Calculated properties

Calculations on the As-B pair (As_{Si}–B_{C}) in 4H-SiC (in its lowest form at each charge) with DFT-r2SCAN (remark: not checked against measurements) yield a P_min (q = 0), lowest principal value of the elastic dipole tensor Pij (P > 0 for expansion) of 9.1 eV, a median of the three elastic dipole tensor eigenvalues for the defect with charge 0 (positive when the crystal tends to expand) of 10.0 eV and a maximum eigenvalue of the elastic dipole tensor Pij for q = 0 (positive = expansive) of 10.1 eV.

With r²SCAN+rVV10//rev-vdW-DF2, we obtain for the transfer of one iodine atom from CH₃CH₂I* to the surface, leaving C₂H₅*, on Mo(110) initially covered with 2.3 Cp rings/nm² (1.75 nm² cell) (remark: the same calculation in rev-vdW-DF2 missed its lab check on clean surfaces' barriers; any barrier to entering the layer is left out) an ETS − E(gas-phase reactant) of -1.15 eV.

With RPBE//r²SCAN+rVV10, we obtain for the reaction HF(g) → F(surface) + 1/2 H2(g) on initially bare cubic TaN(100), after adsorbing 15.6 F per nm² (0.77 nm² cell) (remark: not checked against measurements; a rebuilt layer, which a real surface needn't reach; r2SCAN+rVV10's magnetism here may be an artefact; the slab may be too thin; the starting surface has a lower form) a ΔEr averaged over coverage from 0 to this value of -1.55 eV.

With r²SCAN+rVV10, we obtain for the band of the C-H stretch of CH bonded to two C and Ru (5 modes per cell) at the reacting site after the step O-H* + RuCp2 → O-Ru(C5H5)* + CpH on OH-covered monoclinic HfO₂(1̄11) (2.3 terminal OH nm⁻², 2.3 bridging OH nm⁻²) (1.3 nm² cell) (remark: such values missed their lab check in r2SCAN+rVV10; the product may have lower forms) an ω_harm (intensity-weighted mean) of 3233 cm^-1, a Morse-corrected vibrational frequency of 3108 cm^-1 and a harmonic frequency with H replaced by D of 2399 cm^-1.

Calculations on the bound Ar–vacancy pair, with the vacancy on the W site, in tungsten carbide WC (P6̄m2, no. 187) with r²SCAN+rVV10 on rescaled r²SCAN geometries (remark: not checked against measurements; the small cell strains the interstitial, raising its energy) yield a common logarithm of the vacancy content per matrix atom that puts half of the Ar in Ar–vacancy complexes at 100 °C of -123.8, a common logarithm of the vacancy content per matrix atom that puts half of the Ar in Ar–vacancy complexes at 400 °C of -68.6 and a common logarithm of the vacancy content per matrix atom that puts half of the Ar in Ar–vacancy complexes at 800 °C of -43.1.

With HSE06 on r²SCAN geometries, we obtain for an O atom (bonded to 1 In, 2 Ga and 1 Zn; 2.89 Å from the defect) at an O vacancy (charge 0; the missing O was bonded to 2 Ga; nearest metals Ga at 1.7 Å, Ga at 1.7 Å, Zn at 2.7 Å, Ga at 2.9 Å and Zn at 3.1 Å) in amorphous In-Ga-Zn oxide (In:Ga:Zn = 1:4:1) (remark: such values missed their lab check; a learned potential made the glass) a NQCC C_Q for ¹⁷O of -2.94 MHz.

With r²SCAN with a full core hole, we obtain for an O atom (neighbours Zn at 2.00 Å (which has 4 O), Zn at 2.02 Å (4 O), In at 2.21 Å (5 O), In at 2.34 Å (6 O)) in amorphous In-Ga-Zn-O (In:Ga:Zn = 1:1:4) (defect-free, quenched sample 5, 1 eV broadening, energy scale calibrated to ZnO's measured peak) (remark: not checked against measurements; a learned potential made the glass) an O K-edge XAS peak cross-section (1st of 2 peaks) of 1.18 Mb and an O K-edge XANES peak height (absolute cross section, 2nd of 2 peaks) of 0.78 Mb.

Calculations on an O atom (bonded to 4 In at 2.09 to 2.31 Å) in amorphous In-Ga-Zn-O (In:Ga:Zn = 3:1:1) (defect-free, quenched sample 7) with r²SCAN with semicore states (remark: such values missed their lab check; a learned potential made the glass) yield a NQCC C_Q for ¹⁷O of -1.81 MHz.

Calculations on a Ga dangling bond (backed by three N) with added NH2 near the interface of Al2O3 on Al0.25Ga0.75N(0001) (0.8 Å into the Al0.25Ga0.75N from interface 1, the Ga face, (0001), of Al0.25Ga0.75N against Al2O3) with DFT-HSE06 (remark: one site in one model; the site was built around H, so may be tight; a lower structure may be missing; the passivant also bonds to other atoms; its depth differs with its charge; not checked against measurements) yield an EB vs. free NH₂ radical, positive if bound, constant charge 0 of 3.13 eV, a binding energy relative to the gas-phase NH₂ radical (positive when bound), Fermi energy at the VBM of Al₀.₂₅Ga₀.₇₅N of 1.56 eV, an Eb relative to an isolated NH₂ radical (positive if bound), EF at midgap of Al₀.₂₅Ga₀.₇₅N of 1.99 eV and a binding energy (positive if bound) relative to a free NH₂ radical, Fermi level at the CBM of Al₀.₂₅Ga₀.₇₅N of 2.83 eV.

Calculations on the reaction Ru(CH2CHCH2)2(cod)* → Ru(CH2CHCH2)2* + cod* on Ru(0001) precovered with 7.5 CO per nm² (1.59 nm² cell, cod: 1,5-cyclooctadiene) with r²SCAN+rVV10//rev-vdW-DF2 (remark: the same calculation in rev-vdW-DF2 missed its lab check on clean surfaces' barriers; only an estimate, as no saddle converged) yield an intrinsic activation energy of the surface step, from the adsorbed reactant of 2.41 eV and an ETS − E(gas-phase reactant) of 0.33 eV.

With r²SCAN+rVV10, we obtain for the etch step *Ta + *OH + HCl(g) + H2O(g) → *Ta-Cl + H2O(g) + H2O(g) (HCl turning OH into H2O, with H2O as the proton's relay) on amorphous Ta₂O₅ surface with a coverage of 4.7 OH/nm² (at a site with one Ta that starts bonded to O at 1.90, O at 1.90, O at 1.90, O at 2.04, O at 2.09 and O at 2.10 Å, 1.27 nm² cell) (remark: one patch of a glass that a learned potential made; the saddle covers only a later part of the step; the surface is metastable, as it has a lower form; so low a frequency is only rough) a lower bound on the imaginary frequency of the transition state of 66 cm^-1.

With RPBE//rev-vdW-DF2, we obtain for the reaction Rh(cod)(Cp)* → Rh(Cp)* + cod* on Rh(211) precovered with 11.2 H per nm² (1.78 nm² cell, cod: 1,5-cyclooctadiene) (remark: DFT didn't follow the whole path) an ETS − E(gas-phase reactant) of 2.61 eV.

With DFT-HSE06, we obtain for O vacancy in the vicinity of the a-SiO₂/a-ZrO₂ interface (4.7 Å into the amorphous ZrO2 from interface 2, at a site bonded to 2 Zr) (remark: one site in one model; a metastable level; the glass itself may hold the carrier; this method missed its lab check) a vertical trap level ET − EV(a-ZrO₂) for charge +1 → 0 of 5.14 eV, an E_relax after vertical transition (+1 → 0) of 0.85 eV, a vertical trap level ET − EV(a-ZrO₂) for charge 0 → +1 of 3.10 eV, an E_relax after vertical transition (0 → +1) of 1.19 eV and a configuration coordinate displacement ΔQ for the +1/0 transition of 7.2 amu^½ Å.

Calculations on a Ga atom (bonded to 4 O; 3.18 Å from the defect) at interstitial H (charge -1; as H on metal; nearest metals Ga at 1.7 Å, Ga at 1.8 Å, Ga at 2.6 Å, Ga at 2.9 Å and Ga at 3.2 Å) in Ga₂O₃ in the amorphous phase with DFT-r2SCAN (remark: not checked against measurements; a learned potential made the glass; usually not the lowest form at this charge; without the cell's charged background, about 0.2 eV higher per unit of positive charge; with the core hole its sign may differ) yield a ΔEB(Ga 1s, initial state) with respect to the pristine-film Ga average of -0.05 eV and an initial-state Ga 1s core-level binding energy shift relative to the same atom in the defect-free structure of 0.15 eV.

Calculations on the Hf-H pair (Hf_{Zr}–Hᵢ) in monoclinic ZrO₂ (P2₁/c, no. 14) (charge +1) with DFT-r2SCAN yield a Bader charge of one O atom 2.9 Å from the defect center of -1.35 e, a Bader charge of one O atom 3.0 Å from the defect center of -1.36 e, an average net Bader charge of 2 oxygen atoms at a distance of 3.1 Å from the defect centre of -1.32 e, an average net Bader charge of 2 zirconium atoms at a distance of 3.3 Å from the defect centre of 2.67 e, a Bader charge of one O atom 3.5 Å from the defect center of -1.36 e and a Bader charge of one O atom 3.6 Å from the defect center (lower value of the 2 types at that distance) of -1.36 e.

With ωB97M-V//ωB97X-D3(BJ), we obtain for the product complex of the gas-phase protolysis Rh(cod)Cp + PH3 → Rh(PH2)(cod) + CpH (singlet; cod: 1,5-cyclooctadiene) (remark: not checked against measurements) an enthalpy minus the summed enthalpies of the isolated reactants, all at 298 K of 58.2 kJ mol⁻¹.